First-principles data

HSE06 on r²SCAN geometries gives an O atom (bonded to 3 In and 1 Zn; 3.45 Å from the defect) at interstitial H (charge -1; as a hydroxyl; nearest metals Zn at 2.3 Å, Zn at 2.6 Å, Zn at 2.6 Å, Zn at 2.6 Å and Zn at 2.7 Å) in amorphous In-Zn oxide (In:Zn = 1:2) (remark: such values missed their lab check; a learned potential made the glass; it may ionize in a larger cell; metals trap two of the electrons, and in HSE06 such forms are almost never as stable as charge +1) a quadrupole coupling C_Q of ¹⁷O of 2.45 MHz.

r²SCAN on HSE06 geometries predicts that a vacancy of Ga in InGaZnO4 [P2/m] (Ga and Zn ordered in rows, charge 0, spin 1/2, about C1 symmetry, nucleus: In with 6 O at 2.15 to 2.22 Å, 3.88 Å from the atom with the most spin) (remark: the state is in doubt) has a quadrupole coupling eQVzz/h of ¹¹⁵In of 182 MHz and a net spin on the atom (in its Voronoi cell) of 0.000 electrons.

DFT (r2SCAN) gives a Ga atom (bonded to 4 O; 3.07 Å from the defect) at an O vacancy holding one H (charge +1; as H on metal; the missing O was bonded to 2 Ga and 2 Zn; nearest metals Zn at 1.6 Å, Zn at 1.9 Å, Ga at 3.1 Å, Zn at 3.1 Å and Ga at 3.2 Å) in amorphous gallium-zinc oxide (1:1 Ga:Zn) (remark: not checked against measurements; a learned potential made the glass; includes a lasting rearrangement of the glass; without the cell's charged background, about 0.2 eV higher per unit of positive charge; with the core hole its sign may differ) an initial-state Ga 1s binding-energy shift (relative to its element's mean in the defect-free film) of 0.27 eV and an initial-state Ga 1s binding-energy shift (relative to the same atom without the defect) of 0.26 eV.

LC-ωPBE-D3(BJ)/SMD//B3LYP-D4 predicts that F⁻-mediated splitting of Si(GeH3)2(OH)-GeH3 (SiGe model cluster) at its Si–Ge bond under aqueous conditions (plus 3 explicit H2O, etchant conc. 1 M, proceeding associatively) (remark: this method missed its lab check; ωB97M-V's barriers for Ge and SiGe are far above those from measured etch rates) has a Gibbs energy barrier at 25 °C (largest rise from the reactants or any minimum reached first) of 71.9 kJ/mol and a log10 of the Eyring rate per bond in s⁻¹ (25 °C, 1 mol/L of etchant) of 0.2.